Crystal & Symmetry & Case & Functional & Remark & Result \\
\hline
vitreous GeO2 & - & reaction Ge-O + HBr → Ge-Br + H-O of one molecule with one Ge-O bond, attack at the Ge of one GeO4 unit, 1.76 Å bond taken as typical, leaving O shared by 2 Ge with a bridging angle of 116° & r2SCAN on r2SCAN+rVV10 geometries & not checked against measurements; a learned potential made the glass & energy of the molecule beside the bond before it reacts (relative to the free gas and the empty glass) 0.30 eV \\
sapphire (aluminum(III) oxide) & - & Al-site Y next to Al-site Ca (Y_Al–Ca_Al), most stable geometry for each charge state & r2SCAN meta-GGA & not checked against measurements & relaxation volume (charge -1, Fermi level at the valence band top) 24.8 Å³; relaxation volume (charge -1, Fermi level at the conduction band bottom) 16.9 Å³; slope of the formation energy with tensile biaxial strain in the (001) plane (charge -1, Fermi level at the valence band top) -904 meV/%; slope of the formation energy with tensile strain under uniaxial stress along [100] (charge -1, Fermi level at the valence band top, minimum over orientations) -336 meV/%; slope of the formation energy with tensile strain under uniaxial stress along [100] (charge -1, Fermi level at the valence band top, maximum over orientations) -303 meV/% \\
O-site F dopant in amorphous InGaZnO (In/Ga/Zn = 1/3/2) & - & O site originally coordinated by two Ga at 1.86 and 1.89 Å and one In at 2.19 Å & r2SCAN meta-GGA & a learned potential made the glass; not checked against measurements; one site in one model & Fermi level, counted upwards from the conduction band minimum, at which the ion takes two electrons and parts into a neutral O vacancy and a distant ion (charge +1) 0.73 eV \\
the reaction Al(CH3)3* → Al(CH3)2* + CH3* on Al-terminated RuAl(100) precovered with 1.9 tmm per nm² & - & 1.07 nm² cell, tmm: trimethylenemethane & rev-vdW-DF2 & this method puts whole depositions too far uphill & reaction energy (each species adsorbed separately) 0.31 eV \\
W(C6H6)* → W* + C6H6* on the W(110) surface & - & - & r2SCAN+rVV10//rev-vdW-DF2 & this method puts whole depositions too far uphill; an adsorbate's ring lies on the surface, and has nearly left its metal & reaction energy (each species adsorbed separately) -0.08 eV \\
amorphous In-Ga-Zn oxide (In:Ga:Zn = 4:1:1) & - & O atom (neighbours Ga at 1.88 Å (which has 4 O), In at 2.20 Å (5 O), In at 2.22 Å (6 O), In at 2.32 Å (6 O)), defect-free, quenched sample 7, 1 eV broadening, energy scale calibrated to ZnO's measured peak & r2SCAN with a full core hole & not checked against measurements; a learned potential made the glass & peak cross-section of the O K-edge absorption (1st of 3 peaks) 1.27 Mb; peak cross-section of the O K-edge absorption (2nd of 3 peaks) 0.90 Mb; peak cross-section of the O K-edge absorption (3rd of 3 peaks) 0.69 Mb \\
amorphous indium gallium zinc oxide with an atomic ratio of In:Ga:Zn = 1:4:1 & - & O atom (neighbours Ga at 1.83 Å (which has 5 O), Ga at 1.85 Å (5 O), In at 2.35 Å (7 O)), defect-free, melt-quenched sample 5, broadened by 1 eV, energy scale aligned to the experimental peak of ZnO & r2SCAN with half a core hole & such values missed their lab check; a learned potential made the glass & onset of the O K-edge absorption (where the cross-section reaches 0.25 Mb) 532.46 eV; centroid of the O K-edge absorption (over 528 to 548 eV) 539.21 eV; peak energy of the O K-edge absorption (1st of 5 peaks) 533.9 eV; peak energy of the O K-edge absorption (2nd of 5 peaks) 536.4 eV; peak energy of the O K-edge absorption (3rd of 5 peaks) 538.2 eV; peak energy of the O K-edge absorption (4th of 5 peaks) 540.1 eV \\
NbN (niobium(III) nitride) & Fm-3m & under uniaxial tension along [210], all other stress components relaxed & RPBE & not checked against measurements; in r2SCAN the structure is unstable, or nearly so, even before it's strained; earlier instabilities weren't tested & engineering tensile strain at the peak stress 6.6 % \\
Au (gold) & Fm-3m & Au-site Ti impurity at the 60° dislocation (b = 1/2⟨110⟩), dislocation with b = 1/2⟨110⟩ lying along ⟨110⟩ in the (111) slip plane, defect–image distance 8.7 Å along the line & GGA-PBEsol & - & distance from Ti to its nearest atom (in the bulk) 2.84 Å; Löwdin charge of Ti (in the bulk) 0.18 e \\
the aqueous conversion of [Hg(C2H4NO2)2(H2O)2] (distorted octahedral, singlet, ligand bound by 2 amine N and 2 carboxyl O) to [Hg(C2H4NO2)2] (seesaw, singlet, ligand bound by 2 amine N and 2 carboxyl O) & - & balanced by liquid water; ligand, in any protonation state: glycinate & LC-ωPBE-D3(BJ)/SMD//B3LYP-D4 with no outer waters & not checked against measurements & standard Gibbs energy change at 25 °C -21.9 kJ/mol \\
HfSSe-on-GaSe bilayer, AbbA BaC stacked, with the HfSSe layer ordered S-Hf-Se upward & - & stacking listed bottom to top, anions in uppercase, layers strained to a common in-plane lattice constant & optB86b-vdW & not checked against measurements & electrostatic potential step (vacuum above minus below) -64.8 mV; interlayer shear mode of rigid layers 11.2 cm-1; interlayer breathing mode of rigid layers 26.7 cm-1 \\
CdTe (cadmium(II) telluride) & - & Te-site P (P_Te), most stable geometry for each charge state & DD-r2SCAN & not checked against measurements & relaxation volume (charge -1, Fermi level at the valence band top) -23.2 Å³; relaxation volume (charge -1, Fermi level at the conduction band bottom) -36.7 Å³; slope of the formation energy with tensile biaxial strain in the (001) plane (charge -1, Fermi level at the valence band top) 40 meV/%; slope of the formation energy with tensile strain under uniaxial stress along [110] (charge -1, Fermi level at the valence band top) 20 meV/% \\
α-cristobalite SiO2(101) with 4.9 single silanols per nm² & - & band of the scissor of SiH2 bonded to I and O (one mode per cell) at the reacting site before the step O-SiH2I* + H2O → O-SiH2(OH)* + HI (earlier: SiH2I2 binds at O-H and loses I as HI), 1.6 nm² cell & GGA-PBEsol & not checked against measurements & infrared intensity (per cell, field normal to the surface) 2.7 km/mol \\
reaction Hf(NH2)Cp2Cl2* → HfCp2Cl2* + NH2* on Hf/N-terminated HfN(100) & - & - & harmonic transition-state theory on optB88-vdW//rev-vdW-DF2 & the same calculation in rev-vdW-DF2 missed its lab check on barriers & log10 of the backward rate constant in s⁻¹ (300 °C, per site at unit coverages) 8.0 \\
monoclinic zirconium(IV) oxide & P21/c & interstitial H next to Zr-site Y (H_i–Y_Zr), charge +1, spin 1/2, about C1 symmetry, nucleus: O with 2 Zr at 2.03 to 2.10 Å and 1 Y at 2.16 Å, 2.74 Å from the atom with the most spin & r2SCAN on HSE06 geometries & a lower, rearranged state exists; in a test radical the isotropic part was over 25% off the all-electron value & isotropic ¹⁷O hyperfine coupling a -3.04 MHz; axial ¹⁷O hyperfine coupling b (A∥ = a + 2b) -2.95 MHz \\
gas-phase dissociative electron attachment e⁻ + Y(OEt)3 → Y(OEt)2⁻ + OEt & - & - & B2GP-PLYP-D3(BJ)//ωB97X-D3(BJ) & not checked against measurements; a structure keeps a stray imaginary mode & thermochemical threshold energy at 0 K 3.96 eV \\
HfO2 & Pca21 & Ta on Hf's site next to interstitial H, charge -3, C1 symmetry, local vibrational mode: the highest of 3 & PBEsol at r2SCAN's lattice & - & harmonic wavenumber 1863 cm-1 \\
the reaction CH3OH* → CH2OH* + H* on Ru(0001) precovered with 11.8 F per nm² & - & 1.02 nm² cell & optB88-vdW//rev-vdW-DF2 & not checked against measurements; the layer rearranges into a higher form than its reference, and a lower one may exist & reaction energy (each species adsorbed separately) 1.47 eV \\
ClF3 on the (111) face of fluorinated bixbyite Y2O3 with 3.1 bridging F/nm² & - & coverage 0.52 per nm², reacted: split into F2Cl (on Y) and F (on Y), 1 Cl-F bond opened & RPBE-D3//r2SCAN+rVV10 & not checked against measurements; other products may be lower & reactive adsorption energy from the gas (negative if exothermic) -3.68 eV \\
oxygen vacancy (V_O) in amorphous indium yttrium oxide with In:Y = 5:1 & - & avg. over sites & r2SCAN meta-GGA & a learned potential made the glass; not checked against measurements; the RPA puts such levels lower in energy; some of its traps are shallow in r2SCAN, and may ionise in a larger cell; leaves out sites that trap nothing; at some sites another trap is over 1 eV lower & transition level below conduction band (+2/0) -0.54 eV; transition level below conduction band (+2/0, after any downhill hop at each charge) -0.65 eV; transition level below conduction band (+2/0, with both charges kept at one site) -0.21 eV \\
o-ZrO2 (Pca2_1) anion-codoped with N (3.12% of the anion sites) and Cl (3.12% of the anion sites) & - & unclamped Zr32O60N2Cl2 supercell, homogeneous polarization inversion via centrosymmetric Pbcm, O shifting across the cation planes & GGA-PBEsol & the same calculation in r2SCAN+rVV10 missed its lab check; real films switch at far lower fields & intrinsic coercive field from the path's steepest slope (forward) 13.1 MV/cm; intrinsic coercive field from the path's steepest slope (backward) 12.9 MV/cm \\
amorphous In-Zn oxide (In:Zn = 1:3) & - & O atom (bonded to 1 In and 3 Zn at 2.00 to 2.15 Å), defect-free, quenched sample 7 & r2SCAN meta-GGA & such values missed their lab check; a learned potential made the glass & quadrupole coupling C_Q of ¹⁷O 3.44 MHz; field-gradient asymmetry η 0.44 \\
zinc-blende InP & F-43m & Au on In's site, charge +1, spin 3/2, about Td symmetry, nucleus: In with 4 P at 2.56 to 2.57 Å, 8.33 Å from the atom with the most spin, mean of 12 alike & PBEsol on HSE06 geometries & the ground state is unsure; a mean over unlike nuclei or directions; not a gapped ground state in this method & net spin on the atom (in its Voronoi cell) 0.004 electrons \\
amorphous In-Zn oxide (In:Zn = 1:1) & - & 90 O atoms, defect-free, quenched sample 5 & HSE06 on r2SCAN geometries & such values missed their lab check; a learned potential made the glass & mean size of the quadrupole coupling C_Q of ¹⁷O (over all) 2.90 MHz; mean size of the quadrupole coupling C_Q of ¹⁷O (over the 16 bonded to 3 metals) 4.39 MHz; mean size of the quadrupole coupling C_Q of ¹⁷O (over the 71 bonded to 4 metals) 2.62 MHz; mean size of the quadrupole coupling C_Q of ¹⁷O (over the 3 bonded to 5 metals) 1.63 MHz \\